First-principles data

| crystal | space group | method | V/N [A^3/atom] |
|---|---|---|---|
| CuYSb2 | P4/nmm | r2SCAN meta-GGA | 22.9 |